First-principles data

r²SCAN+rVV10//rev-vdW-DF2 predicts that the MoOCl₂–O bond-breaking step MoO₂Cl₂* → MoOCl₂* + O* on Si-terminated Mo₃Si(110) with 7.4 CH₃ nm⁻² preadsorbed (surface cell area 1.35 nm²) (remark: the same calculation in rev-vdW-DF2 missed its lab check on clean surfaces' barriers; the surface itself rearranges; the layer rearranges into a higher form than its reference, and a lower one may exist; the layer has a lower arrangement that the search missed; the barrier may be far too high, as the path may not begin at the reactant's lowest pose; the barrier may be far too high, as the top wasn't joined to the reactant; no saddle, as the path falls straight to the products) has a barrier along the proposed path, relative to the adsorbed reactant of 0.78 eV.
rev-vdW-DF2 predicts that the splitting of adsorbed SiI₂N(CH₃)₂ into adsorbed SiIN(CH₃)₂ and one iodine adatom on the silicon-terminated (210) face of HfSi (axis lengths b < c < a) (remark: this method missed its lab check; no saddle, as the path falls straight to the products) has a barrier along the proposed path, relative to the adsorbed reactant of 0.11 eV.
RPBE//rev-vdW-DF2 gives the reaction Co(CO)3(NO)* → Co(CO)3* + NO* on Co/Si-terminated CoSi(100) precovered with 2.6 N(CH3)2 per nm² (1.17 nm² cell) (remark: a pose with a barely broken bond is lower; an adsorbed state may be short-lived; it may split as it lands; the layer rearranges into a higher form than its reference, and a lower one may exist; no saddle, as the path falls straight to the products; the top lies below the separated reactants or products) a barrier along the proposed path, relative to the adsorbed reactant of -0.08 eV.
rev-vdW-DF2 gives the reaction Ru(Me-amd)2(CO)2* → Ru(Me-amd)2(CO)* + CO* on Ru(0001) precovered with 1.9 Me-amd per nm² (1.59 nm² cell, Me-amd: N,N'-dimethylacetamidinate) (remark: this method missed its lab check on clean surfaces' barriers; no saddle, as the path falls straight to the products) a barrier along the proposed path, relative to the adsorbed reactant of 0.09 eV and an apparent activation energy along the proposed path, relative to the reactant in the gas phase of -3.34 eV.
rev-vdW-DF2 predicts that Rh(acac)(CO)₂* → Rh(CO)₂* + acac* (acac = acetylacetonate) on Rh(111) with a preadsorbed CO layer of 7.6 per nm² (1.57 nm² cell, acac: acetylacetonate) (remark: this method missed its lab check on clean surfaces' barriers; the barrier may be far too high, as the path may not begin at the reactant's lowest pose; the barrier may be far too high, as the top wasn't joined to the reactant; no saddle, as the path falls straight to the products) has a barrier along the proposed path, relative to the adsorbed reactant of 1.34 eV and an apparent activation energy along the proposed path, relative to the reactant in the gas phase of -1.04 eV.
rev-vdW-DF2 gives the splitting of surface-bound SiHCl into surface-bound SiCl and one hydrogen adatom on the molybdenum/silicon-terminated (110) face of tetragonal MoSi₂ (remark: this method missed its lab check; no saddle was found on the path; the top lies below the separated reactants or products) a barrier along the proposed path, relative to the adsorbed reactant of 0.04 eV.
RPBE//rev-vdW-DF2 gives the reaction Al(CH3)2Cl* → Al(CH3)Cl* + CH3* on Al/Ir-terminated IrAl(110) precovered with 2.9 CH2CHCH2 per nm² (1.02 nm² cell) (remark: no saddle, and the path may rise further) a barrier along the proposed path, relative to the adsorbed reactant of 0.33 eV and an apparent activation energy along the proposed path, relative to the reactant in the gas phase of 0.19 eV.
r²SCAN+rVV10//rev-vdW-DF2 predicts that Mo((CH₃)₃CN)2Cl₂* → Mo((CH₃)₃CN)2Cl* + Cl* on Mo(110) with 24.0 B nm⁻² preadsorbed (surface cell area 1.75 nm²) (remark: the same calculation in rev-vdW-DF2 missed its lab check on clean surfaces' barriers; an adsorbed state may be short-lived; the barrier may be far too high, as the path may not begin at the reactant's lowest pose; the search may have missed a lower arrangement of the layer; no saddle was found on the path) has a barrier along the proposed path, relative to the adsorbed reactant of 1.09 eV.
rev-vdW-DF2 predicts that scission of surface-bound SiI₂CH₂CHCH₂ into surface-bound CH₂CHCH₂ and SiI₂ on the Co/Si termination of CoSi₂(110) (remark: this method missed its lab check; no saddle, and the path may rise further) has a barrier along the proposed path, relative to the adsorbed reactant of 1.08 eV.
RPBE//rev-vdW-DF2 predicts that the reaction AlH3(N(CH3)3)* → AlH2(N(CH3)3)* + H* on Al-terminated γ-TiAl(110) precovered with 8.8 Cl per nm² (surface cell area 1.37 nm²) (remark: the surface itself rearranges; the layer rearranges into a lower form than its reference; an adsorbed state may be short-lived; it may split as it lands; the layer has a lower arrangement that the search missed; counts from the reactant's rearranged layer; the search may have missed a lower arrangement of the layer; may include a further rebuilding of the surface; the layer is metastable; no saddle, as the path falls straight to the products) has a barrier along the proposed path, relative to the adsorbed reactant of 0.57 eV.
rev-vdW-DF2 predicts that the reaction Ni(acac)2* → Ni(acac)* + acac* on Al/Ni-terminated NiAl(110) precovered with 1.8 CH3CH(CH2)CH3 per nm² (1.64 nm² cell, acac: acetylacetonate) (remark: this method missed its lab check on clean surfaces' barriers; the barrier may be far too high, as the top wasn't joined to the reactant; no saddle, as the path falls straight to the products) has a barrier along the proposed path, relative to the adsorbed reactant of 0.41 eV and an apparent activation energy along the proposed path, relative to the reactant in the gas phase of -1.53 eV.
r²SCAN+rVV10//rev-vdW-DF2 gives the reaction Al(CH3CH(CH2)CH3)(EtCp)* → Al(CH3CH(CH2)CH3)* + (EtCp)* on Al-terminated Ni2Al3(10-11) (remark: the same calculation in rev-vdW-DF2 missed its lab check; an adsorbate's ring lies on the surface, and has nearly left its metal; no saddle, as the path falls straight to the products) a barrier along the proposed path, relative to the adsorbed reactant of 0.13 eV.
r²SCAN+rVV10//rev-vdW-DF2 predicts that the reaction CHC(O)O* → CHCO* + O* on Ir(100) (remark: the same calculation in rev-vdW-DF2 missed its lab check; no saddle was found on the path) has a barrier along the proposed path, relative to the adsorbed reactant of 0.62 eV.
optB88-vdW//rev-vdW-DF2 predicts that the reaction RuO₄* → RuO₃* + O* on Ru/Si-terminated CsCl-type RuSi(110) precovered with 14.4 Si per nm² (surface cell area 0.97 nm²) (remark: the same calculation in rev-vdW-DF2 missed its lab check on clean surfaces' barriers; the surface itself rearranges; the layer rearranges into a higher form than its reference, and a lower one may exist; it may split as it lands; the barrier may be far too high, as the top wasn't joined to the reactant; no saddle, as the path falls straight to the products; further bonds break past the saddle) has a barrier along the proposed path, relative to the adsorbed reactant of 0.64 eV.
RPBE//rev-vdW-DF2 gives the reaction Al(CH3CH(CH2)CH3)2(Cp)* → Al(CH3CH(CH2)CH3)2* + (Cp)* on Al/Rh-terminated RhAl(110) (remark: an adsorbate's ring lies on the surface, and has nearly left its metal; no saddle was found on the path) a barrier along the proposed path, relative to the adsorbed reactant of 0.00 eV.
RPBE//rev-vdW-DF2 predicts that the reaction Ni(CH3NC(CH3)NCH2)* → Ni* + CH3NC(CH3)NCH2* on Ni/Si-terminated NiSi(010) (axes b < a < c) (remark: the barrier may be far too high, as the top wasn't joined to the reactant; no saddle, as the path falls straight to the products) has a barrier along the proposed path, relative to the adsorbed reactant of 0.48 eV.
RPBE//rev-vdW-DF2 gives the reaction Al(CH3CH(CH2)CH3)2Cl* → Al(CH3CH(CH2)CH3)Cl* + CH3CH(CH2)CH3* on Al-terminated D023-ZrAl3(110) (remark: no saddle, as the path falls straight to the products; the top lies below the separated reactants or products) a barrier along the proposed path, relative to the adsorbed reactant of -0.06 eV and an apparent activation energy along the proposed path, relative to the reactant in the gas phase of -0.22 eV.
optB88-vdW//rev-vdW-DF2 predicts that the reaction Ru(dmbd)(CO)3* → Ru(CO)3* + dmbd* on Al-terminated RuAl(100) precovered with 22.3 Ru per nm² (1.61 nm² cell, dmbd: 2,3-dimethylbutadiene) (remark: the same calculation in rev-vdW-DF2 missed its lab check on clean surfaces' barriers; an adsorbed state may be short-lived; it may split as it lands; the surface itself rearranges; the layer rearranges into a higher form than its reference, and a lower one may exist; the search may have missed a lower arrangement of the layer; no saddle was found on the path) has a barrier along the proposed path, relative to the adsorbed reactant of 0.23 eV.
r²SCAN+rVV10//rev-vdW-DF2 predicts that the SiH₂N(CH₃)₂–H bond-breaking step SiH₃N(CH₃)₂* → SiH₂N(CH₃)₂* + H* on Si-terminated TaSi₂(101̄2) with 3.9 N(CH₃)₂ nm⁻² preadsorbed (surface cell area 1.53 nm²) (remark: the same calculation in rev-vdW-DF2 missed its lab check on clean surfaces' barriers; an adsorbed state may be short-lived; it may split as it lands; the layer rearranges into a higher form than its reference, and a lower one may exist; no saddle, as the path falls straight to the products; the top lies below the separated reactants or products) has a barrier along the proposed path, relative to the adsorbed reactant of -0.16 eV.
RPBE//rev-vdW-DF2 gives dissociation of adsorbed cyclo[CH(SiI)CHCHCHCH] into cyclo[CH(Si)CHCHCHCH]* and I* on Si/Ti-terminated Ti₅Si₃(0001) (remark: the program warned about an electronic state; no saddle, as the path falls straight to the products; the top lies below the separated reactants or products) a barrier along the proposed path, relative to the adsorbed reactant of -0.15 eV.
r²SCAN+rVV10//rev-vdW-DF2 predicts that the reaction Hf(HN(CH3)2)(N(CH3)2)2N* → Hf(N(CH3)2)2N* + HN(CH3)2* on Hf/N-terminated HfN(100) (remark: the same calculation in rev-vdW-DF2 missed its lab check; no saddle, and the path may rise further) has a barrier along the proposed path, relative to the adsorbed reactant of 1.12 eV.
optB88-vdW//rev-vdW-DF2 predicts that the reaction Co(tmeda)Cl2* → Co(tmeda)Cl* + Cl* on Co(0001) (tmeda: tetramethylethylenediamine) (remark: the same calculation in rev-vdW-DF2 missed its lab check; a bond is so stretched that an adsorbate may be little more than its pieces; the path may not begin at the reactant's pose; it probably has a faster way to split; no saddle was found on the path; further bonds break past the saddle) has a barrier along the proposed path, relative to the adsorbed reactant of 0.10 eV.
RPBE//rev-vdW-DF2 predicts that the reaction AlH3(N(CH3)3)* → AlH2(N(CH3)3)* + H* on Al/Sc-terminated Al3Sc(111) precovered with 3.0 (Cp) per nm² (surface cell area 2.03 nm²) (remark: the surface itself rearranges; may include a further rebuilding of the surface; no saddle, as the path falls straight to the products; the top lies below the separated reactants or products) has a barrier along the proposed path, relative to the adsorbed reactant of -0.02 eV and an apparent activation energy along the proposed path, relative to the reactant in the gas phase of -0.03 eV.
optB88-vdW//rev-vdW-DF2 gives the decomposition of surface-bound AlCl₃ to surface-bound AlCl₂ and Cl on Al-terminated Al₃Ta(110) bearing an Cl precoverage of 8.6 per nm² (surface cell area 1.4 nm²) (remark: the same calculation in rev-vdW-DF2 missed its lab check on clean surfaces' barriers; the surface itself rearranges; the layer rearranges into a higher form than its reference, and a lower one may exist; an adsorbed state may be short-lived; the layer has a lower arrangement that the search missed; the barrier may be far too high, as the path may not begin at the reactant's lowest pose; may include a further rebuilding of the surface; no saddle, and the path may rise further) a barrier along the proposed path, relative to the adsorbed reactant of 1.44 eV.